Computed values

LiCdP (space group P-3m1) by r2SCAN meta-GGA => magnetic moment 0.00 μB/atom